First-principles data

Q: What does PBEsol give for CsKBr2 (space group P-3m1) (+1.5% biaxial strain in the (0001) plane, other dimensions held)?
A: The strain energy is 1.407 meV/atom and the mean in-plane stress σ_∥ (positive = tensile) is 0.401 GPa.